Compound & Space group & Case & Method & Remark & Result \\
\hline
IrCo2 & P-6m2 & (11-20) surface, 5.2 Å film & HISS & not the ground state; doubtful & work function 4.59 eV \\
Ba3 Bi1 In2 Sb3 & Cm & - & DFT (PBEsol) & - & volume 35.8 Å³/atom \\